Simulation summary

crystal, space group, system, theory, remark, result
Hf2CN, C2/m, "neutral C interstitial, 32-atom cell", r²SCAN, -, "near-Fermi-level density of states (DOS, window half-width ≈ 0.4 eV) 0.188 states/eV per atom"
K2HgO2, #139, "(110) surface, 8.3 Å slab", DFT-LDA, -, ionization potential (IP) 4.50 eV
2H-WSSe, -, "two-dimensional structure, 3 layers thick", PBE+D3(BJ), -, CBM effective mass 0.61 mₑ
Al4As3F3, #8, "(010) surface, 7.9 Å slab", DFT-LDA, -, CBM depth below vacuum 3.98 eV
4H-SiC, -, "(10-10) surface, 5.4 Å thick hydrogen-passivated film", AM05, -, ionization potential (IP) 5.03 eV
MgSiO3, -, "(100) surface slab, slab thickness of about 10 Å, surface indexed in the ordered cell", revTPSS, -, ionization potential (IP) 6.49 eV
β-Sn-type InSb, -, "(100) surface, 8.7 Å slab", PBEsol+D3(BJ), -, "near-Fermi-level density of states (DOS, window half-width ≈ 0.2 eV) 0.510 states/eV per atom"
GaAl3N2P2, #6, "neutral P-site vacancy (V_P) (next to 4 Al), periodic cell with 32 atoms", GGA-PBE, -, mean radial displacement of the defect's first coordination shell (positive outward) -0.095 Å; maximum displacement of a host atom from its unrelaxed position 0.332 Å
TiNbSi4, #22, "(110) surface, 8.3 Å slab", GGA-PBE, -, "near-Fermi-level density of states (DOS, window half-width ≈ 0.2 eV) 0.532 states/eV per atom"
MoSeTe, #160, -, rVV10, -, computed E_g (direct) 1.295 eV
GeS, -, "Al replacing Ge (Al_Ge) in a sheet, 1/16 substitution", r2SCAN+rVV10, -, workfunction 3.75 eV
Mo2S2SeTe, #156, "neutral Mo on the Te site (Mo_Te), 24-atom supercell, referenced to the pure elements", rVV10, -, formation enthalpy 3.51 eV
Ga2CO, #156, -, SevenNet-l3i5 (machine-learned potential), -, mean atomic volume 12.8 Å3/atom
Cs2LiAgCl4, #99, -, SevenNet-0 (machine-learned potential), -, mean atomic volume 31.5 Å3/atom
MgSc2GeO6, #14, "F replacing O (F_O) (site 1 of 3), 1/24 substitution", r2SCAN+D3(BJ), -, computed maximum bandgap in the neighbourhood of the Fermi energy 3.497 eV; computed energy gap between occupied and unoccupied states 0.898 eV
Bi2Sb2Se3Te3, #8, -, RPBE+D3, doubtful: it includes the strain energy of another functional's geometry, enthalpy of formation -0.23 eV per atom